Calculated properties

trigonal Y3PdNiCuAl3 (P3), neutral nickel-on-aluminum antisite (NiAl), 27-atom cell / HSE12 / mean density of states in a window of roughly ±0.4 eV centred on E_F 0.497 states/eV per atom
cubic Ag7Al (Fm-3m) / r2SCAN meta-GGA (remark: doubtful) / mean density of states in a window of roughly ±0.4 eV centred on E_F 0.231 states/eV per atom
Ca2Au9Sn (C2/m) / optB88-vdW / mean density of states in a window of roughly ±0.4 eV centred on E_F 0.368 states/eV per atom
triclinic Sc6As3PS2 (P-1), selenium replacing sulfur (SeS), 1 in 6 / r2SCAN meta-GGA / mean density of states in a window of roughly ±0.4 eV centred on E_F 0.299 states/eV per atom
anti-rutile dititanium nitride, neutral missing nitrogen atom (VN), 24-atom cell / r2SCAN meta-GGA / mean density of states in a window of roughly ±0.4 eV centred on E_F 0.559 states/eV per atom
tetragonal MgLaZnIn2 (I-4m2), neutral missing zinc atom (VZn), 25-atom cell / DFT-LDA / mean density of states in a window of roughly ±0.4 eV centred on E_F 0.444 states/eV per atom
B2 NiAl (Pm-3m), Pt substituting for Al, 1 in 16 / r2SCAN-L / mean density of states in a window of roughly ±0.4 eV centred on E_F 0.456 states/eV per atom
tetragonal LaPdZnGe2 (I-4m2) / rev-vdW-DF2 / mean density of states in a window of roughly ±0.4 eV centred on E_F 0.267 states/eV per atom